First-principles data

a Si dangling bond (backed by three O) with added Br near the interface of SiO2 on Si(001), 3.1 Å into the amorphous SiO2 from interface 1 by HISS (remark: one site in one model; shallow levels aren't counted; a lower structure may be missing) -> stable charge state throughout the Si band gap 0.00 e